Computed values

C15H18O5S2 in Cc; r2SCAN+rVV10; average Bader volume of C: 8.5 Å^3; average Bader volume of H: 6.5 Å^3; average Bader volume of O: 18.5 Å^3; average Bader volume of S: 6.9 Å^3
NiRhTe4 in #10; r2SCAN+rVV10; average Bader volume of Ni: 12.8 Å^3; average Bader volume of Rh: 17.6 Å^3; average Bader volume of Te: 27.5 Å^3
Ca2YZn2 in #127; r2SCAN; average Bader volume of Ca: 16.7 Å^3; average Bader volume of Y: 31.8 Å^3; average Bader volume of Zn: 35.8 Å^3
BaPdIn5 in #123; r2SCAN; average Bader volume of Ba: 25.5 Å^3; average Bader volume of Pd: 22.9 Å^3; average Bader volume of In: 27.5 Å^3
PrNiC2 in Amm2; r2SCAN; average Bader volume of Pr: 18.7 Å^3; average Bader volume of Ni: 13.2 Å^3; average Bader volume of C: 11.1 Å^3
Rh3PdGe2 in Pmc21; r2SCAN; average Bader volume of Rh: 15.3 Å^3; average Bader volume of Pd: 15.3 Å^3; average Bader volume of Ge: 12.0 Å^3
Na3Co(NO2)6 in R-3; r2SCAN+U; average Bader volume of Na: 8.5 Å^3; average Bader volume of Co: 8.1 Å^3; average Bader volume of N: 7.3 Å^3; average Bader volume of O: 15.1 Å^3
Ti3B3N in #63; r2SCAN; average Bader volume of Ti: 8.6 Å^3; average Bader volume of B: 9.4 Å^3; average Bader volume of N: 11.8 Å^3